## amorphous InZnO_x (In/Zn = 1/3), O atom (neighbours Zn at 1.92 Å (which has 3 O), Zn at 2.01 Å (4 O), Zn at 2.05 Å (4 O), Zn at 2.07 Å (6 O); 2.24 Å from the defect) at an O vacancy with one H 3.2 Å away (charge -1; as H on metal; the missing O was bonded to 4 Zn; the metals nearest to the vacant site are Zn at 1.5 Å, Zn at 1.6 Å, Zn at 2.0 Å, Zn at 2.7 Å and Zn at 3.2 Å)
r2SCAN ΔSCF results
remark: not checked against measurements; a learned potential made the glass; it may ionize in a larger cell; metals trap two of the electrons, and in HSE06 such forms are almost never as stable as charge +1; without the cell's charged background, about 0.2 eV higher per unit of positive charge
O 1s XPS binding energy shift vs. the mean over O atoms in the defect-free film: -0.62 eV